Computed values

According to DFT-r2SCAN, Bi on Si's site next to interstitial C in diamond cubic Si in Fd-3m (charge +1) (remark: such values missed their lab check; one k-point can split like atoms by about 0.3 eV; the frozen core may make Si's shifts 10 to 20% too large) has an initial-state E_B(defective) − E_B(pristine) for Si 2p, averaged over 2 atoms 4.8 Å from the defect center of -0.01 eV and an initial-state chemical shift of the silicon 2p binding energy for one atom 6.0 Å from the centre of the defect, referenced to the perfect lattice of 0.36 eV.

According to DFT-r2SCAN, Ge on Si's site next to interstitial F in α-quartz SiO2 in P3221 (charge -1) (remark: such values missed their lab check) has an initial-state chemical shift of the silicon 2p binding energy for one atom 4.0 Å from the centre of the defect, referenced to the perfect lattice of -1.11 eV.